First-principles data

Q: What does rev-vdW-DF2 give for SiH<sub>3</sub> adsorbed on the Si-terminated TaSi<sub>2</sub>(10-12) surface precovered with 11.8 Si atoms/nm² (simulation cell of 1.53 nm² in the surface plane)?
A: The d<sub>min</sub>(Si_ads-Si_surf) is 2.34 angstrom and the intramolecular Si–H bond length of the adsorbed species is 1.49 angstrom.